harmonic transition-state theory on rev-vdW-DF2 run on chd* → cyclo[CH₂CHCHCHCHCH]* + H* on Ir(111) with 5.8 CO nm⁻² preadsorbed, 1.03 nm² cell, chd: 1,3-cyclohexadiene (remark: this method missed its lab check on clean surfaces' barriers; the layer rearranges into a higher form than its reference, and a lower one may exist; may be too fast, as any rise to the separated fragments isn't counted) finished: log₁₀ of the forward rate constant kf (s⁻¹) at 200 °C = 7.6, log₁₀ of the forward rate constant kf (s⁻¹) at 300 °C = 8.5, log₁₀ of the forward rate constant kf (s⁻¹) at 400 °C = 9.2